Simulation summary

With DFT (PBEsol), we obtain for Ge1 S2 Sr1 (space group P2_1/m) (compare: mixture) a V_0 (PBEsol) of 28.54 Å³ per atom and a PBEsol formation energy of -1.223 eV atom⁻¹.
With DFT (r2SCAN), we obtain for half-Heusler LaAuPb a cell volume per atom of 29.2 Å³ per atom.
Calculations on H3 Pt3 Si1 (space group P-3m1) with DFT (PBEsol) yield a crystallographic density D_x of 14.48 g/cm^3 and a DOS at E_F of 0.53 per eV per atom.
Calculations on Li1 Zn2 (space group P6_3/mmc) with r²SCAN+rVV10 yield an intraband plasma frequency maximised over crystal directions of 8.93 eV and a range of the plasma energy ħω_p over all directions (highest minus lowest) of 2.31 eV.
With DFT (r2SCAN), we obtain for Br1 F2 Rb3 (space group Immm) a crystallographic density D_x of 3.51 g/cm^3, an energy above the convex hull of competing phases of 21 meV per atom and a cohesive energy per atom of 3.44 eV atom⁻¹.
With DFT (r2SCAN), we obtain for NaSbS2 (space group P2/c) a net magnetization of 0.00 μ_B/atom.
With vdW-DF3-opt2, we obtain for GeH (space group P63/mmc) a calculated direct band gap of 0.89 eV.
With hybrid DFT (HSE06), we obtain for Ba4TiSn3O12 (space group Im-3m) a cell volume per atom of 13.6 Å³ per atom.
With DFT (r2SCAN), we obtain for Ac1 Ni1 Pb1 (space group P-6m2) a net magnetization of 0.00 μ_B/atom.
With r²SCAN+rVV10, we obtain for Rb2Ga12Se13 (space group Amm2) a ΔE_f of -0.70 eV atom⁻¹.
With r²SCAN, of the electrons alone, we obtain for Cs2SnGeCl6 (space group R3m) a linear birefringence of 0.062 and a n of 2.047.
With DFT (r2SCAN), we obtain for Ba2 Pd1 (space group Pnma) a ΔE_f of -0.37 eV atom⁻¹.
With PBEsol, for the best-conducting or the mean polarisation, we obtain for Ca1 Ga2 Pt2 (space group I4/mmm) (wavelength: 633, thickness: 10) (remark: above a zero of ε1 at 4.72 eV that is too damped to count) a lowest plasmon excitation energy (polarization-averaged or polarized along the best-conducting direction) of 13.35 eV.
Calculations on B3 Li1 Na2 O6 (space group C2/c) with r²SCAN, of the electrons alone, at long wavelengths yield a n of 1.558 and a linear birefringence of 0.115.
With r²SCAN+rVV10, we obtain for barium iodide (BaI2) (space group Fm-3m) a lowest optical phonon frequency of 82 cm^-1 and a highest vibrational frequency of 121 cm^-1.
With DFT (r2SCAN), we obtain for ammonium lanthanum sulfate (NH4La(SO4)2) (space group P2_1/m) a cell volume per atom of 11.1 Å³ per atom.
With DFT (r2SCAN), we obtain for Ca1 F8 Hf1 Li2 (space group I-4) (remark: without LO-TO splitting) a highest optical phonon frequency at Γ of 532 cm^-1.
With DFT (r2SCAN), we obtain for Ge3 Li2 Zn1 (space group P3m1) an integrated solar absorptance A_sol of an optically flat surface of 53 %, a plasmonic quality factor −ε_1/ε_2 at 250 nm of 0.93, a reflectance at 250 nm of 65 %, a light transmittance τ_v of a layer of thickness 10 nm under daylight illumination of 15 %, a polarization-dependent reflectance difference (250 nm) of 2 points and an intermediate principal plasma energy normalized to the largest of 1.
Calculations on Lu1 O8 S2 Tl1 (space group P-3) with r²SCAN+rVV10 yield a min. optical phonon freq. (Γ point) of 38 cm^-1 and a highest phonon frequency at Γ with the non-analytical term correction of 1275 cm^-1.
Calculations on B3AsSe6 (space group R-3) with r²SCAN with independent particles and HSE06's gap, where absorption reaches 1 per μm (remark: by direct transitions alone, 0.15 eV above the indirect gap) yield a photon energy at α = 1 × 10⁴ cm⁻¹ of 3.44 eV.
With DFT (PBEsol), we obtain for tungsten oxytribromide (WOBr3) (space group Immm) a ΔE_f of -0.99 eV atom⁻¹. When WOBr3 (phase not stated) is measured, the formation enthalpy is -527 kJ/mol (single crystal).
Calculations on LiSn2P2 (space group R-3m) with r²SCAN+rVV10 yield a cell volume per atom of 21.7 Å³ per atom.
With r²SCAN+rVV10, we obtain for Hg1 Mo1 Nb1 Zr2 (space group I4mm) a ΔE_f of -0.15 eV atom⁻¹.
With DFT (r2SCAN), we obtain for Cu1 Hg1 S2 (space group I-42d) a net magnetization of 0.00 μ_B/atom.